Calculated properties

HSE06 predicts that AuBaSScSe<sub>2</sub> (Cmcm) has a computed direct band gap of 1.91 eV, a computed SOC-corrected band gap of 1.63 eV and a computed SOC-corrected minimum direct gap of 1.88 eV. r²SCAN gives NiPd<sub>5</sub>Pt<sub>2</sub> intermetallic (I4/mmm) a computed SOC-corrected band gap of 0.00 eV.